Computed values

| Crystal | Space group | Functional | Bulk modulus K [GPa] |
|---|---|---|---|
| Bi24O37 | P1, triclinic | r²SCAN | 41 |
| SiSe2 | P4_2/nmc, tetragonal | r²SCAN | 25 |
| alpha-BaAl2Ge2 | - | r²SCAN | 58 |
| BaReO4 | Cmcm | r²SCAN | 97 |
| LiSm2Ni2 | P4/mbm, tetragonal | PBEsol | 63 |
| BaUSiO6 | P4_2/m, tetragonal | r²SCAN | 73 |
| Sr9Fe5WO21 | Cm, monoclinic | r2SCAN+U | 137 |
| Ba2Ir5Ga2 | R-3m, rhombohedral | r²SCAN | 149 |
| L12 Ni3Ge | Pm-3m | r²SCAN | 215 |
| η-Ti4Cu2O | - | r²SCAN | 166 |
| Ba2CaO2F2 | I4/mmm, tetragonal | r²SCAN | 70 |
| Zr2GeO6 | P321, trigonal | r²SCAN | 199 |
| ThTe2 | P-62m, hexagonal | r2SCAN+rVV10 | 71 |
| Co2CuBeSi4 | R-3m, rhombohedral | r²SCAN | 166 |
| BaSr7Cu4(NO4)(AsO4)7 | Pm, monoclinic | r2SCAN+U | 65 |
| ScZrBi2 | Pnnm, orthorhombic | r2SCAN+rVV10 | 77 |
| Ge4V4Re2O25 | P-1, triclinic | r2SCAN+rVV10 | 27 |
| Zn2Be2Se3S | Pmn2_1, orthorhombic | r²SCAN | 75 |
| B2TeO6 | P-1, triclinic | r2SCAN+D4 | 50 |
| ScMgB3 | R-3m, rhombohedral | r2SCAN+rVV10 | 139 |
| Mg4Ru3Pt9 | Pm-3m, cubic | r²SCAN | 200 |
| Na6HgTe3 | I4/mmm, tetragonal | r2SCAN+rVV10 | 23 |
| Lu2BiO2 | I4/mmm, tetragonal | r2SCAN+rVV10 | 84 |
| TaW4GeB2 | I4/mcm | r²SCAN | 293 |
| Ga3Mo6N4 | P-6m2, hexagonal | r²SCAN | 249 |
| BiRh2Te3 | P-3m1, trigonal | r2SCAN+D4 | 60 |
| Zr2NbGe2 | Cmmm, orthorhombic | r²SCAN | 143 |
| CsTa4Ni20Cu4Te4 | P4/mmm | r2SCAN+rVV10 | 64 |
| NaCuO2 | C2/m, monoclinic | PBEsol | 69 |
| Sc4TeSe4 | I4/m, tetragonal | r²SCAN | 67 |
| Ho5Zr3Ir2Al2 | F-43m | r²SCAN | 87 |
| KHf2Ta6C4Se8 | P-3m1, trigonal | r²SCAN | 46 |